{"formula": "Cs1 Se4 Ta1 Tl2", "sg": "I-42m, #121", "xc": "GAM", "formation energy [eV/atom]": -0.7}
{"formula": "Ni6 Pd1 Pt1", "sg": "Fm-3m, #225", "xc": "DFT-PBEsol", "formation energy [eV/atom]": 0.0}
{"formula": "Bi1 S1 Tl1", "sg": "C2/m, #12", "xc": "DFT (LDA)", "remark": "doubtful: it includes the strain energy of another functional's geometry", "formation energy [eV/atom]": -0.2}
{"formula": "Ag3 Nb1 Se3 Te1", "sg": "R3m, #160", "xc": "DFT-PBEsol", "formation energy [eV/atom]": -0.3}
{"formula": "Mn2CrTiS6", "sg": "R3", "xc": "DFT-HSE06", "remark": "not the ground state; doubtful: it includes the strain energy of another functional's geometry", "formation energy [eV/atom]": -1.0}
{"formula": "Fe3 Pd3 Pt2", "sg": "P-4m2, #115", "xc": "DFT-PBEsol", "formation energy [eV/atom]": -0.1}
{"formula": "Ta2OsIr2NiZn2", "sg": "P-4m2", "xc": "PET-OMat-S (machine-learned potential)", "remark": "doubtful: it relaxed to a cell whose proportions differ from the given one's by over 8%", "formation energy [eV/atom]": -0.4}
{"formula": "Cl6 Ni1 Pb1", "sg": "R-3, #148", "xc": "optB88-vdW", "formation energy [eV/atom]": -0.9}
{"formula": "NbIrCu4", "sg": "F-43m", "xc": "DFT-HSE06", "formation energy [eV/atom]": -0.1}
{"formula": "PbGe4SiN8", "sg": "I-4", "xc": "PET-OMat-S (machine-learned potential)", "formation energy [eV/atom]": 0.1}
{"formula": "Cu1 S2 Y1", "sg": "P3m1, #156", "xc": "DFT-PBEsol", "formation energy [eV/atom]": -1.4}
{"formula": "Ag1 Au1 Cs2 Te2", "sg": "P-6m2, #187", "xc": "PET-MAD-S 1.6 (machine-learned potential)", "formation energy [eV/atom]": -0.8}
{"formula": "C5H9Cl4Hg2NO2", "sg": "P1, #1", "xc": "rVV10", "remark": "doubtful: the cell isn't fully relaxed", "formation energy [eV/atom]": -0.5}
{"formula": "TiTa2Mo", "sg": "Immm", "xc": "rMS-RPBEl", "formation energy [eV/atom]": -0.1}
{"formula": "ordered Sn0.4Ge0.6S0.2Se0.8", "sg": "R3m, #160", "xc": "DFT (LDA)", "remark": "doubtful: it includes the strain energy of another functional's geometry", "formation energy [eV/atom]": -0.4}
{"formula": "C2 Hf3 N3 Ti2", "sg": "R3m, #160", "xc": "MACE-MPA-0 (machine-learned potential)", "formation energy [eV/atom]": -1.5}
{"formula": "Ni1 Pt7", "sg": "Fm-3m, #225", "case": "in the ferromagnetic phase", "xc": "DFT-r2SCAN", "remark": "doubtful: it includes the strain energy of another functional's geometry", "formation energy [eV/atom]": 0.0}
{"formula": "S1 Ta1 Te3 Ti1", "sg": "P3m1, #156", "xc": "OFR2", "remark": "doubtful: it includes the strain energy of another functional's geometry", "formation energy [eV/atom]": -0.7}
{"formula": "Bi1 O6 Sc3", "sg": "R-3, #148", "xc": "DFT-PBEsol", "formation energy [eV/atom]": -2.9}
{"formula": "Ni1 O3 Zr1", "sg": "R-3, #148", "xc": "RPA@r2SCAN", "formation energy [eV/atom]": -2.5}
{"formula": "B2 Fe5", "sg": "Cmmm, #65", "xc": "SevenNet-0 (machine-learned potential)", "formation energy [eV/atom]": -0.2}
{"formula": "ordered Cs0.5Rb0.5CuH2", "sg": "F-43m, #216", "xc": "DFT (LDA)", "formation energy [eV/atom]": -0.2}
{"formula": "BaVO3", "sg": "Pm-3m", "xc": "DFT (LDA)", "remark": "doubtful: it includes the strain energy of another functional's geometry", "formation energy [eV/atom]": -3.2}
{"formula": "As1 Rh2 Si1", "sg": "Pmc21, #26", "xc": "DFT-r2SCAN", "formation energy [eV/atom]": -0.7}
{"formula": "HfSi3S8", "sg": "C2/m", "xc": "SevenNet-l3i5 (machine-learned potential)", "formation energy [eV/atom]": -0.6}
{"formula": "Li1 Pt8", "sg": "I4/mmm, #139", "xc": "DFT-r2SCAN", "formation energy [eV/atom]": -0.2}
{"formula": "Cu1 Mg7 O8", "sg": "P4/mmm, #123", "xc": "DFT-r2SCAN", "formation energy [eV/atom]": -2.7}
{"formula": "Pb2CdS3", "sg": "Amm2", "xc": "DFT-PBEsol", "formation energy [eV/atom]": -0.5}
{"formula": "Al3 Mo1 Ru2", "sg": "P4/mmm, #123", "xc": "DFT-r2SCAN", "formation energy [eV/atom]": -0.5}
{"formula": "C4H6N10", "sg": "P21/c, #14", "xc": "rev-vdW-DF2", "remark": "doubtful: it includes the strain energy of another functional's geometry", "formation energy [eV/atom]": 0.0}
{"formula": "Bi1 La3 Sb3 Sc1", "sg": "Amm2, #38", "xc": "DFT-HSE06", "remark": "doubtful: it includes the strain energy of another functional's geometry", "formation energy [eV/atom]": -1.3}
{"formula": "LaNiGe", "sg": "P63/mmc", "xc": "TM", "remark": "doubtful: it includes the strain energy of another functional's geometry", "formation energy [eV/atom]": -0.7}